MACE-MPA-0 (machine-learned potential) gives LiNa3C2O6 (Cm) an atomic volume of 12.4 A^3/atom. PET-OMAD-S (machine-learned potential) predicts that MgCdZn2S4 (P3m1) has an atomic volume of 21.4 A^3/atom.